Compound & Case & Method & Remark & Out-of-plane polar cation-anion offset in cation plane 13 [Å] & Out-of-plane polar cation-anion offset in cation plane 14 [Å] & Out-of-plane polar cation-anion offset in cation plane 15 [Å] & Out-of-plane polar cation-anion offset in cation plane 16 [Å] & Out-of-plane polar cation-anion offset in cation plane 17 [Å] \\
\hline
a shorted capacitor of tetragonal (P4mm) BaTiO3 (001) between Pt(001) electrodes & 17 cation planes thick, ending in BaO, at -2% biaxial strain, fcc Pt strained to fit the film, abrupt single-domain model, planes counted from the interface that the polarization points away from & r2SCAN+rVV10 & not checked against measurements & 0.22 & 0.21 & 0.23 & 0.20 & 0.28 \\